Calculated properties

r²SCAN shifted to the HSE06 gap gives Ce2VO2Se2 (space group C2/m) a refractive index at 589 nm (along b) of 2.81, a refractive index at 589 nm (at 14° from c) of 2.85 and a refractive index at 589 nm (at 18° from a) of 3.09.
r²SCAN gives Sc4SnCSb (space group Cmcm) a quadrupole coupling size (Sb) of 76.8 MHz and a highest NQR line (Sb) of 23.0 MHz.